Calculated properties

We ran r2SCAN on Sc₅BN₆ in R32, no. 155 and found that its conduction-band effective mass is 1.05 m0. We ran PBE on Ga₃P₂As in Cc, no. 9 and found that its conduction-band effective mass is 0.07 m0. We ran r2SCAN on SnSi₂Ge₃ in Cc, no. 9 (+0.75% biaxial strain in the (001) plane) (remark: doubtful) and found that its conduction-band effective mass is 0.13 m0. We ran GFN1-xTB (tight binding) on TiO2 in Fd-3m (+2.4% biaxial strain in the (001) plane, other dimensions held) and found that its conduction-band effective mass is 1.90 m0. In the lab, unstrained TiO2 (anatase, I41/amd) shows an electron mass of 1 m_e (smallest effective mass, slightly oxygen-deficient). We ran SCAN on cubic perovskite SnPbO₃ and found that its conduction-band effective mass is 0.27 m0. We ran vdW-DF-cx on Sn₃CdO₄ in P4mm, no. 99 and found that its conduction-band effective mass is 1.03 m0. We ran PBEsol+SOC on a nanosheet of SnSSe (+3% biaxial strain in its plane) and found that its conduction-band effective mass is 0.37 m0. When orthorhombic PbBaO₃ (+1% uniaxial strain along [100], other dimensions held) is calculated with GLLB-SC, the conduction-band effective mass is 0.43 m0. When a sheet of W2Se3S is calculated with GFN1-xTB (tight binding), the conduction-band effective mass is 0.46 m0. When Ca2PI in R-3m (-1.2% uniaxial strain along [11-20]) is calculated with GLLB-SC (remark: doubtful), the conduction-band effective mass is 0.48 m0. When Cs₃Cl₂Br in Immm, no. 71 (-1.2% uniaxial strain along [100]) is calculated with PBEsol, the conduction-band effective mass is 0.39 m0. We ran PBEsol on AuAgO in Cmme, no. 67 and found that its conduction-band effective mass is 0.41 m0. We ran PBEsol on Cs3BiSbBr9 in P3m1 (+1.12% shear strain between [11-20] and [1-100]) and found that its conduction-band effective mass is 0.36 m0. We ran PBEsol on ordered Al₀.₅In₀.₅N in R3̄m, no. 166 and found that its conduction-band effective mass is 0.17 m0. We ran PBEsol on t-ZrO₂ (+0.5% uniaxial strain along [001]) and found that its conduction-band effective mass is 0.77 m0. When cubic SnK₂Br₆ (on the lattice of K2SeBr6) is calculated with PBEsol, the conduction-band effective mass is 0.25 m0. When Pb6SeS5 in C2/m (+0.75% biaxial strain in the (010) plane) is calculated with PBE, the conduction-band effective mass is 0.16 m0. When SnZrS₄ in P3̄m1, no. 164 is calculated with LDA (VWN), the conduction-band effective mass is 0.47 m0. When beta-Sn3N4 in P63/m is calculated with r2SCAN, the conduction-band effective mass is 0.11 m0. We ran PBEsol on ScGaN2 in R-3m (-3% uniaxial strain along [11-20]) and found that its conduction-band effective mass is 0.47 m0. We ran mBJ on Pb3ZrTi2O9 in Pm (remark: doubtful) and found that its conduction-band effective mass is 1.27 m0. We ran RPBE on ZrS2 in Pca21 and found that its conduction-band effective mass is 0.82 m0. When Al3PAs2 in P3m1 (+3% shear strain between [11-20] and [0001]) is calculated with PBE+D3, the conduction-band effective mass is 0.33 m0. We ran LAK on HfLi₈O₆ in R3̄, no. 148 and found that its conduction-band effective mass is 1.59 m0. We ran PBEsol on C₅Si in P3m1, no. 156 (-1.5% biaxial strain in the (0001) plane) and found that its conduction-band effective mass is 0.41 m0. We ran PBEsol on brownmillerite In₂Ba₂O₅ and found that its conduction-band effective mass is 0.25 m0. We ran LDA on Al₂GaN₃ in Immm, no. 71 (+0.8% uniaxial strain along [100]) and found that its conduction-band effective mass is 0.37 m0. When TaBiSr₂O₆ in Pmm2, no. 25 is calculated with r2SCAN, the conduction-band effective mass is 2.40 m0. We ran PBE on In₂K₂IClBr₂ in P4mm, no. 99 and found that its conduction-band effective mass is 0.61 m0. We ran LDA on anhydrite (CaSO₄) (-1.6% uniaxial strain along [100]) and found that its conduction-band effective mass is 0.53 m0. We ran LDA on ZrNCl in R3̄m, no. 166 and found that its conduction-band effective mass is 0.86 m0. When ordered AlP₀.₇₅As₀.₂₅ in Amm2, no. 38 is calculated with WC, the conduction-band effective mass is 0.30 m0.